Computed values

When an O atom (neighbours Zn at 1.91 Å (which has 4 O), In at 2.07 Å (5 O), In at 2.07 Å (6 O); 2.41 Å from the defect) at interstitial H (charge 0; as H on metal; nearest metals Zn at 1.7 Å, Zn at 1.7 Å, Ga at 2.8 Å, In at 3.1 Å and In at 3.2 Å) in amorphous InGaZnO4 (cooled at 3 K/ps) is calculated with LAK on r²SCAN geometries (remark: a learned potential made the glass; the structure isn't a minimum in HSE06; this form is never the stable one in HSE06), the net s spin on the atom (in its PAW sphere) is 0.005 electrons and the net p spin on the atom (in its PAW sphere) is 0.156 electrons. We ran HSE06 on Fe incorporated on the Si sublattice in beta-Si3N4 (charge -1, spin 5/2, about Cs symmetry, nucleus: N with 2 Si at 1.68 Å and 1 Fe at 1.90 Å, 1.9 Å from the atom with the most spin) and found that its isotropic ¹⁴N hyperfine coupling a is 5.54 MHz, its axial ¹⁴N hyperfine coupling b (A∥ = a + 2b) is -0.94 MHz, its quadrupole coupling eQVzz/h of ¹⁴N is -1.29 MHz, its field-gradient asymmetry η is 0.80, its net spin on the atom (in its Voronoi cell) is 0.177 electrons and its net s spin on the atom (in its PAW sphere) is 0.010 electrons. When a Ga atom (neighbours O at 1.80, 1.85 and 1.90 Å; H at 1.58 Å; nearest metal Ga at 3.08 Å; 1.58 Å from the defect) at an O vacancy holding one H (charge +1; as H on metal; the missing O was bonded to 3 Ga; nearest metals Ga at 1.8 Å, Ga at 2.0 Å, Ga at 2.0 Å, Zn at 3.2 Å and Ga at 3.4 Å) in amorphous Ga-Zn oxide (Ga:Zn = 5:1) is calculated with r²SCAN (remark: such values missed their lab check; a learned potential made the glass; includes a lasting rearrangement of the glass), the quadrupole coupling C_Q of ⁷¹Ga is -22.0 MHz and the field-gradient asymmetry η is 0.46. We ran DD-RSH-CAM on K incorporated on the Zr sublattice in monoclinic ZrO2 (remark: a further charge may be stable) and found that its lowest stable charge is -3 e. When In-doped wurtzite AlN with In on 33.3% of cation sites ((0001)-oriented film at -1% epitaxial strain, biaxial, one Al32In16N48 special quasirandom structure, uniform switching through the hexagonal layered (h-BN-type) phase) is calculated with LDA (remark: the same calculation in r2SCAN+rVV10 missed its lab check; real films switch at far lower fields), the intrinsic coercive field from the path's steepest slope (forward) is 46.9 MV/cm and the intrinsic coercive field from the path's steepest slope (backward) is 47.1 MV/cm. When the gas-phase dissociative electron attachment e⁻ + AlMe2(NH2) → AlMe2⁻ + NH2 is calculated with CCSD(T)//ωB97X-D3(BJ) (remark: not checked against measurements), the thermochemical threshold energy at 0 K is 3.73 eV. We ran r²SCAN on an O atom (bonded to 2 In and 1 Ga; 3.04 Å from the defect) at an O vacancy (charge +2; the missing O was bonded to 3 In and 1 Ga; nearest metals In at 2.1 Å, Ga at 2.1 Å, In at 2.4 Å, In at 2.7 Å and Ga at 3.1 Å) in amorphous ternary oxide containing indium and gallium in a mole ratio of 2 to 1 (remark: not checked against measurements; a learned potential made the glass; without the cell's charged background, about 0.2 eV higher per unit of positive charge; with the core hole its sign may differ) and found that its initial-state O 1s binding-energy shift (relative to its element's mean in the defect-free film) is -0.08 eV and its initial-state O 1s binding-energy shift (relative to the same atom without the defect) is 0.07 eV. When the reaction MoO2I2* → MoO2I* + I* on Mo(110) precovered with 8.9 C per nm² (1.12 nm² cell) is calculated with optB88-vdW//rev-vdW-DF2 (remark: the same calculation in rev-vdW-DF2 missed its lab check on clean surfaces' barriers; the layer has a lower arrangement that the search missed; the surface itself rearranges; the layer rearranges into a higher form than its reference, and a lower one may exist; may include a further rebuilding of the surface; the top lies below the separated reactants or products), the energy of the transition state relative to the gas-phase reactant is -6.59 eV. We ran r²SCAN on N on O's site in Cu2O in Pn-3m (in its lowest form at each charge) (remark: the supercell may bias an open shell's anisotropy; not checked against measurements) and found that its slope of the formation energy with tensile biaxial strain in the (001) plane (charge 0, minimum over orientations) is -28 meV/%, its slope of the formation energy with tensile biaxial strain in the (001) plane (charge 0, maximum over orientations) is 22 meV/%, its slope of the formation energy with tensile strain under uniaxial stress along [110] (charge 0, minimum over orientations) is -6 meV/% and its slope of the formation energy with tensile strain under uniaxial stress along [110] (charge 0, maximum over orientations) is 6 meV/%. When the gas-phase reaction Ti(NMe2)4 → Ti(NMe2)3 + NMe2 is calculated with a collision-limit estimate on ωB97M(2)//PBE0-D3(BJ) (remark: not checked against measurements), the log10 of an upper bound on the high-pressure rate constant in s⁻¹ (200 °C) is -18.0, the log10 of an upper bound on the high-pressure rate constant in s⁻¹ (300 °C) is -11.4 and the log10 of an upper bound on the high-pressure rate constant in s⁻¹ (400 °C) is -6.8. We ran ωB97M-V/SMD//B3LYP-D4 with no outer waters on the [Fe(NH2OH)3(H2O)3]³⁺ complex in water (octahedral, sextet, ligand bound by 3 O on N, protonated at amine N ×3; ligand, in any protonation state: hydroxylamine) and found that its HOMO energy is -11.103 eV, its LUMO energy (may be a diffuse state) is -1.527 eV, its continuum solvation energy is -1756.2 kJ/mol and its dipole moment (about the center of mass) is 9.88 D. We ran r²SCAN+rVV10 on a proton bound to O at the 180° domain wall on (100) in polar orthorhombic (Pca21) Hf0.5Zr0.5O2 (with the tetragonal pattern kept and the polar layers in register, cations ordered in planes that alternate along c, charge +1, defect at (0.25, 0.75, 0.25) of the non-polar parent's cell, 3-fold O site, one defect per 51 Å² of wall, wall moving with oxygen staying in its cation tetrahedron) (remark: not checked against measurements; the fixed cell favours places midway through a step; depends on the cell's width; a lower path may be missing; uncorrected for its images' field, which can attract the wall) and found that its barrier for the wall to step through the defect (easier direction) is 0.620 eV, its barrier for the wall to step through the defect (harder direction) is 0.656 eV, its highest overall climb for the wall to pass the defect (easier direction) is 0.658 eV and its highest overall climb for the wall to pass the defect (harder direction) is 0.668 eV. We ran PBEsol on 2-atom copper cluster on an unsupported MoS2 monolayer with one out of 16 upper-layer S atoms missing (not reacted with the substrate) (remark: the same calculation in r2SCAN+rVV10 missed its lab check; only one of the forms has an atom in the vacancy; a much lower form may have been missed) and found that its energy of the heaped or upright form less the flat-lying form is 1.59 eV. When the gas-phase reaction Sb(NCO)3 → Sb(NCO)2 + NCO is calculated with a collision-limit estimate on CCSD(T)//PBE0-D3(BJ) (remark: not checked against measurements), the log10 of an upper bound on the high-pressure rate constant in s⁻¹ (200 °C) is -18.1, the log10 of an upper bound on the high-pressure rate constant in s⁻¹ (300 °C) is -11.8 and the log10 of an upper bound on the high-pressure rate constant in s⁻¹ (400 °C) is -7.3. When the gas-phase reaction Pt(CO)3(py) → Pt(CO)2(py) + CO (py: pyridine) is calculated with a collision-limit estimate on ωB97M-V//PBE0-D3(BJ) (remark: not checked against measurements), the log10 of an upper bound on the high-pressure rate constant in s⁻¹ (200 °C) is 11.4 and the log10 of an upper bound on the high-pressure rate constant in s⁻¹ (300 °C) is 12.5. When a H interstitial adjacent to a F interstitial in m-HfO2 (charge +1, C1 symmetry, local vibrational mode: the 2nd highest of 3, a bend or wag of H across its bond to O) is calculated with r²SCAN, the isotope shift of the harmonic wavenumber (¹⁸O in place of ¹⁶O at an O 0.97 Å from the defect's H) is -4.7 cm-1. We ran RPBE-D3//r²SCAN+rVV10 on CF2 on Cl-terminated Si0.5Ge0.5(100)-(2×1), with one Cl per dimer atom (adsorbed without dissociation, 0.82/nm²) (remark: not checked against measurements; one random arrangement of the alloy; at best metastable, as a reacted form is lower in r2SCAN+rVV10) and found that its adsorption energy (negative if bound) is -0.01 eV. When chlorine incorporated in place of oxygen in an amorphous oxide of In, Ga and Zn in the atomic ratio 1:4:1 (½Cl2 and ½O2 reservoirs, electron chemical potential at the CBM, O site with Ga/Zn/In bonds of 1.91/1.92/2.44 Å in the defect-free cell) is calculated with HISS (remark: a learned potential made the glass; not checked against measurements; one site in one model; includes a lasting rearrangement of the glass), the formation energy (charge -1) is 3.43 eV. When the cleavage of the Si–N bond of the silicon nitride cluster model Si(NH2)3-NH2 by H3PO4 in aqueous solution (microsolvated by 3 extra waters, 1 mol/L etchant, associative route) is calculated with ωB97M-V/SMD//B3LYP-D4 (remark: this method missed its lab check), the Gibbs energy of the reactant complex relative to the separated reactants (25 °C) is -12.1 kJ/mol, the Gibbs energy of the first transition state relative to the separated reactants (Si-O forms and H transfer, 25 °C) is 2.7 kJ/mol, the Gibbs energy of the first intermediate relative to the separated reactants (adduct, 25 °C) is -82.9 kJ/mol, the Gibbs energy of the second intermediate relative to the separated reactants (adduct, 25 °C) is -82.3 kJ/mol, the Gibbs energy of the second transition state relative to the separated reactants (2 H transfers, 25 °C) is -48.3 kJ/mol and the Gibbs energy of the third intermediate relative to the separated reactants (adduct, 25 °C) is -62.7 kJ/mol. We ran optB88-vdW//r²SCAN+rVV10 on the reaction Mo(cht)(CO)3 → Mo(cht)(CO)2* + CO (Mo(cht)(CO)3 = tricarbonyl(cycloheptatriene)molybdenum) at a full inhibitor layer of acetic acid (bound by AcOH + OH* → C2H3O2* + H2O; 3.4 per nm²), less one molecule per cell, on amorphous SiO2 with 4.1 OH per nm² (1.45 nm² cell) (remark: not checked against measurements; from a constrained structure, not a true saddle; one patch of a glass that a learned potential made; the slab has a lower form) and found that its transition-state energy (relative to the separated reactants) is 1.20 eV, its activation barrier (from the adsorbed state) is 2.21 eV and its shift of the transition-state energy by the inhibitor (inhibited less uninhibited surface, each at its best site) is 0.79 eV. We ran r²SCAN on Li incorporated on the Si sublattice in 4H-SiC (4H polytype, quasi-cubic Si site, charge q = 0, spin moment 3 μ_B) and found that its on-site force constant of Li (softest direction) is 3.9 eV/Å², its on-site force constant of Li (intermediate direction) is 5.4 eV/Å² and its on-site force constant of Li (stiffest direction) is 5.4 eV/Å². When the gas-phase oxidative-addition pathway from MoBr4 + NH3 to MoH(NH2)Br4 is calculated with transition-state theory with Eckart tunneling on PBE0-D3(BJ)//ωB97X-D3(BJ) (remark: the same calculation in ωB97M-V missed its lab check on rates; needs a change of spin, so may be far slower; may be far slower at low pressure), the log10 of the rate constant in cm³ molecule⁻¹ s⁻¹ (100 °C, singlet path, high-pressure limit) is -35.7, the log10 of the rate constant in cm³ molecule⁻¹ s⁻¹ (200 °C, singlet path, high-pressure limit) is -31.0, the log10 of the rate constant in cm³ molecule⁻¹ s⁻¹ (300 °C, singlet path, high-pressure limit) is -27.9 and the log10 of the rate constant in cm³ molecule⁻¹ s⁻¹ (400 °C, singlet path, high-pressure limit) is -25.6. We ran r²SCAN on C at the Σ3 (111)[1-10] symmetric tilt grain boundary of bcc Nb (one solute per 0.76 nm² of boundary area) (remark: this method missed its lab check; a lower structure of the clean boundary exists) and found that its segregation energy from an interstitial site in bulk Nb (negative if bound) (most stable site) is -0.54 eV. We ran scalar-relativistic r²SCAN on an isolated pair of neutral I and W atoms (lowest electronic state found) and found that its energy of the next electron configuration found above the lowest (2 Å apart) is 0.48 eV and its energy of the next electron configuration found above the lowest (2.2 Å apart) is 0.85 eV. When the gas-phase reaction BH3(AsH3) → BH3 + AsH3 is calculated with a collision-limit estimate on r²SCAN-D4//PBE0-D3(BJ) (remark: not checked against measurements), the log10 of an upper bound on the high-pressure rate constant in s⁻¹ (200 °C) is 8.5, the log10 of an upper bound on the high-pressure rate constant in s⁻¹ (300 °C) is 10.0 and the log10 of an upper bound on the high-pressure rate constant in s⁻¹ (400 °C) is 11.0. When the reaction SiF3I* → SiF2I* + F* on Si-terminated CoSi2(111) is calculated with rev-vdW-DF2 (remark: this method missed its lab check; a lower path, on which other bonds change too, may exist), the activation barrier from the adsorbed reactant is 1.02 eV and the energy of the transition state relative to the gas-phase reactant is 0.70 eV. When a neutral V atom interacting with a neutral Zn atom in vacuum (screened-to-unscreened ratio of the internuclear potential, for the lowest state found) is calculated with scalar-relativistic r²SCAN (remark: not checked against measurements), the screening function (0.6 Å apart) is 0.0371, the screening function (0.7 Å apart) is 0.0247 and the screening function (0.8 Å apart) is 0.0173. When the ethylenediamine-assisted Si–O hydrolysis step in the aqueous etching of SiO2 (modeled by the Si(OSiH3)2F-OSiH3 cluster) (microsolvated by 3 extra waters, 1 mol/L etchant, associative route) is calculated with ωB97M-V/SMD//B3LYP-D4 (remark: this method missed its lab check), the electronic energy of the product complex relative to the separated reactants is -61.9 kJ/mol. We ran ωB97M-V/C-PCM//B3LYP-D4 on the aqueous cleavage of the Si-O bond of Si(OH)3-OH by HF with HCl (3 further explicit waters, etchant at 1 mol/L, its parts already together, associative path) (remark: this method missed its lab check) and found that its Gibbs energy of the reactant complex relative to the separated reactants (25 °C) is 10.3 kJ/mol, its Gibbs energy of the first transition state relative to the separated reactants (Si-F forms and H transfer, 25 °C) is 60.8 kJ/mol, its Gibbs energy of the first intermediate relative to the separated reactants (adduct, 25 °C) is 31.9 kJ/mol, its Gibbs energy of the second transition state relative to the separated reactants (2 H transfers, 25 °C) is 41.7 kJ/mol, its Gibbs energy of the second intermediate relative to the separated reactants (adduct, 25 °C) is 16.2 kJ/mol and its Gibbs energy of the third intermediate relative to the separated reactants (adduct, 25 °C) is 14.9 kJ/mol. We ran CCSD(T)//ωB97X-D3(BJ) on electron-impact cracking of AsH2(NCO) gas to AsH(NCO)⁺ + H + 2e⁻ (remark: not checked against measurements) and found that its thermochemical threshold energy at 0 K is 11.46 eV. When a Ga atom (bonded to 4 O; 2.79 Å from the defect) at interstitial H (charge -1; as H on metal; nearest metals Ga at 1.6 Å, Ga at 2.4 Å, Ga at 2.7 Å, Ga at 2.8 Å and Zn at 3.4 Å) in amorphous 1:2:1 indium-gallium-zinc oxide is calculated with r²SCAN (remark: not checked against measurements; a learned potential made the glass; usually not the lowest form at this charge; without the cell's charged background, about 0.2 eV higher per unit of positive charge; with the core hole its sign may differ), the initial-state Ga 1s binding-energy shift (relative to its element's mean in the defect-free film) is -0.04 eV and the initial-state Ga 1s binding-energy shift (relative to the same atom without the defect) is -0.04 eV. When the reaction 3/2 Zn(C2H5)2(g) + 1/2 [RhCl3]2(g) → Rh(s) + 3/2 ZnCl2(g) + 3/2 C2H4(g) + 3/2 C2H6(g) is calculated with rev-vdW-DF2 (remark: this method missed its lab check, putting depositions too far uphill), the electronic reaction energy is -3.90 eV, the reaction free energy with each gas at 1 bar (200 °C) is -5.40 eV, the reaction free energy with each gas at 1 bar (300 °C) is -5.69 eV and the reaction free energy with each gas at 1 bar (400 °C) is -5.97 eV.